Calculated properties

monoclinic ScS₂ (scandium sulfide) [C2/m] | r²SCAN+rVV10 | volume per atom: 20.9 Å3/atom
monoclinic Zn₃HfO₅ (zinc hafnium oxide) [Pc] | r2SCAN | formation energy per atom: -2.33 eV/atom
orthorhombic intermetallic Th₂CoNi₉ [Immm] | r2SCAN | shear modulus μ: 64 GPa | E: 171 GPa
Pd5Ag2Si3 [Cmcm] | r2SCAN | formation energy per atom: -0.42 eV/atom
trigonal intermetallic Co₂PdGa₃ [P-3m1] | r2SCAN | formation energy per atom: -0.28 eV/atom
orthorhombic BeMn₂F₆ (beryllium manganese fluoride) [Ccce] | r²SCAN+U | density ρ: 4.10 g cm⁻³ | energy relative to competing phases: 45 meV atom⁻¹
Ir2O3F [R-3m] | r2SCAN | density ρ: 10.12 g cm⁻³ | energy relative to competing phases: 330 meV atom⁻¹ | atomization energy per atom: 4.67 eV/atom | total density of states (TDOS) at EF: 0.40 per eV per atom
triclinic Sr₃LaScN₄ (strontium lanthanum scandium nitride) [P-1] | r2SCAN | formation energy per atom: -1.17 eV/atom
hexagonal NiMnS₂ (nickel manganese sulfide) [P-6m2] | r²SCAN+rVV10 | formation energy per atom: -0.80 eV/atom
Zr2PON [Pmmn] | r²SCAN+rVV10 | formation energy per atom: -2.28 eV/atom
trigonal Ca(BrO₃)₂ [P-3] | r²SCAN+rVV10 | shear modulus μ: 19 GPa | E: 48 GPa
hexagonal intermetallic TcMn₆Os(10-11) surface [P-6m2], NM calculation | PBEsol | surface energy: 3.43 J m⁻²
tetragonal Mn₃RuSi (manganese ruthenium silicide) [P4/nmm] | r2SCAN | K0: 115 GPa
tetragonal LaCo₂C₂ (lanthanum cobalt carbide) [P4/mbm] | r2SCAN | total magnetic moment per atom: 0.00 μB/atom
orthorhombic Sb₂SeS₂ [Pnma], light: 638, lifetime: 1, gap: HSE06, bands: semilocal | a photovoltaic cell's simulation (drift-diffusion, with HSE06's gap and AMSET on r²SCAN's bands) | optical-to-electrical conversion efficiency under 638 nm laser irradiation: 37.8 % | open-circuit voltage under 638 nm laser illumination: 0.91 V | zero-bias spectral responsivity (SR) at a laser wavelength of 638 nm: 512 mA/W | FF (laser, λ = 638 nm): 81 %
tetragonal manganese monogermanide(110) surface [P4/mmm] | r2SCAN | work function: 4.16 eV
orthorhombic Mg₂GaSbN₄(010) surface [Pmn2₁] | r2SCAN | surface energy: 1.33 J m⁻²
trigonal Sr₄Mg₃Zn₅P₈ (strontium magnesium zinc phosphide) [P3m1], (11-20) facet | r2SCAN | surface energy: 0.99 J m⁻²
trigonal vanadium pentoxide [P321] | r²SCAN+rVV10 | K0: 7 GPa; vs experiment: V2O5 (Pmmn): bulk modulus 50 GPa
CuFeSc2O6 [Pmmn] | r²SCAN+U | formation energy per atom: -2.52 eV/atom
monoclinic BaYNiO₄ (barium yttrium nickel oxide) [P2₁/m] | r²SCAN+U (remark: the magnetic order is undecided) | total magnetic moment per atom: 0.14 μB/atom
triclinic FeSnSe₂O₆ [P-1] | r²SCAN+U+rVV10 | computed band gap Eg: 1.77 eV
orthorhombic Fe₂Al₅Ge₃ (iron aluminum germanide) [Pmma] | r2SCAN | largest local moment: 1.07 μ_B | magnetic polarization J: 0.00 T | spin polarization ratio at the Fermi energy (absolute value): 8 % | energy of the lowest non-ferromagnetic order relative to the ferromagnetic state: -517 meV per magnetic atom
Cr4Tc2NiAl2B6 [Cmmm] | r2SCAN | shear modulus μ: 158 GPa | E: 388 GPa
trigonal ZrSi₂N₄ [P-3m1] | r2SCAN | K0: 99 GPa
tetragonal TaW₂Ge (tantalum tungsten germanide) [P4/mmm] | r2SCAN | formation energy per atom: -0.05 eV/atom
tetragonal intermetallic SrIrGa [P4/nmm] | r2SCAN | computed band gap Eg: 0.00 eV
AgSbO2F2 [C2/c] | r²SCAN+U+rVV10 | density ρ: 6.55 g cm⁻³
orthorhombic intermetallic Sc₃Au [Pnma] | r2SCAN | density ρ: 6.26 g cm⁻³ | energy relative to competing phases: 31 meV atom⁻¹ | atomization energy per atom: 4.37 eV/atom | total density of states (TDOS) at EF: 0.26 per eV per atom
BaMg2Sn [P4/nmm] | r2SCAN | volume per atom: 31.5 Å3/atom
Fe3MoO6 [R3] | r²SCAN+U (remark: the magnetic order is undecided) | total magnetic moment per atom: 0.00 μB/atom
monoclinic Ga₂ZrO₃ (gallium zirconium oxide) [P2₁/c] | r2SCAN | density ρ: 5.50 g cm⁻³ | energy relative to competing phases: 61 meV atom⁻¹ | atomization energy per atom: 5.71 eV/atom | total density of states (TDOS) at EF: 0.07 per eV per atom